Computed values

[DFT-r2SCAN] CrMg₂N₃ [#2]: volume = 9.6 Å³ per atom
[DFT-HSE06] scandium monosilicate [#2]: formation energy = -3.43 eV per atom
[DFT-r2SCAN] SnNi₂Zr₂ [#127]: formation energy = -0.59 eV per atom
[r2SCAN+rVV10] BeBa₂SiO₂N₂ [#5]: volume = 14.1 Å³ per atom
[r2SCANh] orthorhombic perovskite yttrium indate: magnetic moment = 0.00 μB per atom
[r2SCANh] ZnGa14GeN16 [Pmm2]: theoretical band gap with spin-orbit coupling = 2.56 eV, density = 6.15 g/cm³, energy above competing phases = 21 meV/atom
[DFT-r2SCAN] Ir₁₆TiY₇O₄₈ [#157]: shear modulus = 58 GPa, Young's modulus = 157 GPa
[DFT-r2SCAN] ordered CsIn₀.₅Ga₀.₅F₃ [#1]: magnetic moment = 0.00 μB per atom
[DFT-r2SCAN] V₂B₂C [#166]: density = 5.41 g/cm³, energy above competing phases = 103 meV/atom, cohesive energy = 6.50 eV/atom, states at Fermi level = 0.48 per eV per atom
[DFT-r2SCAN] Zr₆Ba₂N₉ [#2]: volume = 15.2 Å³ per atom
[DFT-PBEsol] K₅As₄ [#12]: mean surface energy of the equilibrium shape = 0.27 J/m², share of the equilibrium shape on its main form of face = 27 %, flatness of the equilibrium shape = 1.55, elongation of the equilibrium shape = 1.23, sphericity of the equilibrium shape = 0.86, formation energy of a 5 nm particle = -0.353 eV per atom
[DFT-r2SCAN] NiCo₃Si₄ [#146], dilute solid solution of antimony: binding energy of Sb with a vacancy = 0.59 eV
[HSE06, as a correction to r2SCAN+rVV10] PrNaTe₂ (0001) [#166] (remark: about 1.4 eV more on a face of like energy; 4f levels left out): ionisation energy by HSE06 = 3.81 eV, electron affinity by HSE06 = 2.09 eV
[DFT-r2SCAN] Zn₂Y₂S₅ [#115]: magnetic moment = 0.00 μB per atom
[DFT-HSE06] Cu₂KPO₄ [#140]: theoretical least direct gap = 3.59 eV, density = 3.23 g/cm³, energy above competing phases = 43 meV/atom
[r2SCAN+D4] MoBiO₄Cl [#29]: density = 6.00 g/cm³, energy above competing phases = 88 meV/atom